Computed values

TiW<sub>7</sub> [Im-3m], V<sub>W</sub> (q = 0) (next to 2 Ti and 6 W), 32-atom cell, W-rich by PBEsol => defect formation energy 4.00 eV
CaMoSiO<sub>5</sub> [C2/c] by LDA (remark: doubtful: the moment doesn't fit the electron count, so bands are partly filled on this k-mesh) => calculated widest gap near the Fermi level 2.210 eV, calculated gap between filled and empty levels 0.000 eV
LiBiF<sub>4</sub> [I4<sub>1</sub>/a], (001) slab, 5.6 Å film by r2SCAN => electron affinity 2.97 eV
CsCl-type PdIn, Mo<sub>Pd</sub>, 1 in 16 by r2SCAN+SOC => substitution energy 2.05 eV